the reaction C6H6* → cyclo[CCHCHCHCHCH]* + H* on Si-terminated tetragonal MoSi2(112) precovered with 16.9 Si per nm² (1.24 nm² cell) was studied in optB88-vdW//rev-vdW-DF2 (remark: the same calculation in rev-vdW-DF2 missed its lab check on clean surfaces' barriers; the layer has a lower arrangement that the search missed; the surface itself rearranges; counts from the reactant's rearranged layer; the top may be too high, as its layer is in a higher form than the reactant's), where its E_TS relative to the gas-phase reactant equals 0.73 eV and its TS energy shift, covered minus clean surface, gas-referenced equals 0.29 eV.
the reaction Al(CH3CH(CH2)CH3)2(iPr-amd)* → Al(CH3CH(CH2)CH3)(iPr-amd)* + CH3CH(CH2)CH3* on Al-terminated θ-CuAl2(001) (iPr-amd: N,N'-diisopropylacetamidinate) was studied in RPBE//rev-vdW-DF2, where its E_TS relative to the gas-phase reactant equals 1.64 eV.
the reaction Ru(EtCp)2* → Ru(EtCp)* + (EtCp)* on Ru(0001) precovered with 5.0 O per nm² (slab area 1.59 × 10⁻¹⁴ cm² per cell) was studied in r2SCAN+rVV10//rev-vdW-DF2 (remark: the same calculation in rev-vdW-DF2 missed its lab check on clean surfaces' barriers; a lower path, on which other bonds change too, may exist; the path may rise further; any barrier to entering the layer is left out; only an estimate, as no saddle converged), where its E_TS relative to the gas-phase reactant equals -0.03 eV.
Within RPBE//rev-vdW-DF2, the reaction Ru(chd)(CO)3* → Ru(chd)(CO)2* + CO* on Al-terminated RuAl(100) (chd: 1,3-cyclohexadiene) (remark: DFT didn't follow the whole path) is found to have an E_TS relative to the gas-phase reactant of 0.92 eV.